Calculated properties

r²SCAN predicts that Ba$_{2}$In$_{2}$O$_{5}$ (Pmm2, No. 25) has an electrons per atom (filled shells, O 2p) of 5.1 and a band centre from the valence band top (filled shells, O 2p) of -1.86 eV. r²SCAN+rVV10 shifted to the HSE06 gap predicts that HfS$_{2}$I$_{2}$ (C2/m, No. 12) has a calculated onset above band gap of 0.10 eV, an onset of direct absorption at 10 per μm of 2.88 eV, a direct absorption at 589 nm of 0.00 per μm and an efficiency of an ideal solar cell 0.5 μm thick by direct absorption of 12.4 %. r²SCAN gives YPt$_{8}$Sb$_{2}$ (C2/m, No. 12) a field gradient Vzz (Y) of 10.3 ×10²¹ V/m², a field gradient's asymmetry (Y) of 0.91, a field gradient Vzz (Sb) of -5.24 ×10²¹ V/m², a field gradient's asymmetry (Sb) of 0.13, a quadrupole coupling size (Sb) of 68.9 MHz and a highest NQR line (Sb) of 20.6 MHz. r²SCAN predicts that Zn(AsF$_{6}$)F (Imma, No. 74) has an electrons per atom (filled shells, F 2p) of 5.6 and a band centre from the valence band top (filled shells, F 2p) of -3.01 eV. r²SCAN gives YNi$_{4}$In (F$\bar{4}$3m, No. 216) a plasma frequency of 3.20 eV, a rms Fermi velocity of 2.87 ×10⁵ m/s and a resistivity times mean free path of 14.3 ×10⁻¹⁶ Ω m². r²SCAN gives Ca$_{3}$Al$_{2}$Sn$_{2}$ (Immm, No. 71) an elastic constant (C44) of 19.3 GPa, an elastic constant (C55) of 33.3 GPa and an elastic constant (C66) of 31.3 GPa. r²SCAN+rVV10 gives C$_{4}$H$_{6}$N$_{4}$O$_{4}$ (P$\bar{1}$, No. 2) a formation energy of -0.40 eV/atom. r²SCAN predicts that Y$_{6}$Ge$_{2}$PSe$_{3}$ (C2/m, No. 12) has a mean interband ε2 from 800 to 2500 nm of 4.3. r²SCAN gives ScHfFe$_{2}$ (Fm$\bar{3}$m, No. 225) a calculated band gap with spin-orbit coupling of 0.00 eV. r²SCAN predicts that Ag$_{5}$Sb$_{3}$ (Cmmm, No. 65) has an absorption of a small sphere in water (400 to 700 nm) of 15 μm²/μm³ and an absorption of a small sphere in water (700 to 1350 nm) of 3.6 μm²/μm³. r²SCAN predicts that K$_{3}$YIr$_{2}$O$_{9}$ (P6$_{3}$/mmc, No. 194) has an electron density of states mass of 6.4 m_e, an effective density of conduction states at 300 K of 4e+20 per cm³, a distance to the next conduction band of its spin of 0.00 eV, a hole mass of 2.5 m_e, a hole density of states mass of 6.1 m_e and an effective density of valence states at 300 K of 3.8e+20 per cm³. r²SCAN gives CaYMgAg (P4mm, No. 99) a plasma frequency of 3.81 eV, a rms Fermi velocity of 4.77 ×10⁵ m/s, a resistivity times mean free path of 17.0 ×10⁻¹⁶ Ω m², a lowest plasma frequency of 3.24 eV, a highest plasma frequency of 4.06 eV and a resistivity times mean free path along best axis of 15.6 ×10⁻¹⁶ Ω m². r²SCAN+U+rVV10 predicts that CsNaMn2Br6 (C2/c) has a quadrupole coupling size (Na) of 0.567 MHz, a highest NQR line (Na) of 0.315 MHz, a field gradient Vzz (Mn) of 3.37 ×10²¹ V/m², a field gradient's asymmetry (Mn) of 0.90, a quadrupole coupling size (Mn) of 26.9 MHz and a highest NQR line (Mn) of 7.22 MHz. r²SCAN+rVV10 predicts that NaBi$_{2}$PaS$_{6}$ (R3, No. 146) has a mean Bader basin volume (Na) of 9.2 Å³, a mean Bader basin volume (Bi) of 22.7 Å³, a mean Bader basin volume (Pa) of 18.9 Å³ and a mean Bader basin volume (S) of 31.5 Å³. r²SCAN gives Ce$_{2}$Pt$_{2}$Pb (P4/mbm, No. 127) a net magnetic moment of 0.00 μB/atom. r²SCAN+rVV10 predicts that ordered K$_{0.5}$Na$_{0.5}$Cl (R$\bar{3}$m, No. 166) has a hole mass (in the ab plane) of 3.9 m_e and a hole mass (along c) of 3.6 m_e. r²SCAN gives Ca$_{3}$Ag$_{2}$Al$_{4}$ (C2/m, No. 12) a field gradient Vzz (Ag) of 14.4 ×10²¹ V/m² and a field gradient's asymmetry (Ag) of 0.04. r²SCAN gives LiPr$_{4}$Ge$_{4}$ (Pnma, No. 62) a formation energy of -0.90 eV/atom. r²SCAN predicts that Sr$_{8}$Pd$_{3}$Ag$_{2}$ (Cmmm, No. 65) has a wavelength (dip in reflectance) of 400 nm and a reflectance (dip in reflectance) of 32 %. r²SCAN+rVV10 gives LaSb (P4/mmm, No. 123) a resistivity times mean free path along worst axis of 55.8 ×10⁻¹⁶ Ω m². r²SCAN predicts that RbBa(BF$_{4}$)F$_{2}$ (P1, No. 1) has a volume of 16.2 Å³/atom. r²SCAN gives CoP2 (Pnnm) a mean Bader basin volume (Co) of 9.8 Å³ and a mean Bader basin volume (P) of 14.5 Å³. r²SCAN+rVV10 gives GaH$_{2}$P$_{3}$O$_{10}$·2H$_{2}$O (P2/c, No. 13) an electrons per atom (filled shells, P 3p) of 1.1, a band centre from the valence band top (filled shells, P 3p) of -5.43 eV, an electrons per atom (filled shells, O 2p) of 5.0 and a band centre from the valence band top (filled shells, O 2p) of -2.84 eV. r²SCAN gives ZrMnNi (Imma, No. 74) a volume of 15.2 Å³/atom.